{"compound": "monoclinic HfO2", "space_group": "P21/c", "system": "Os on Hf's site, charge 0, spin 1, about C1 symmetry, nucleus: O with 1 Os at 2.01 Å and 2 Hf at 2.11 to 2.16 Å, 2.01 Å from the atom with the most spin", "method": "DFT-HSE06", "principal component of A(¹⁷O) with the smallest absolute value [MHz]": 2.73, "oxygen-17 hyperfine interaction tensor eigenvalue with the middle absolute value [MHz]": 6.00, "¹⁷O principal hyperfine coupling constant (largest in magnitude) [MHz]": -14.5, "core contribution to the ¹⁷O Fermi contact term [MHz]": 4.71}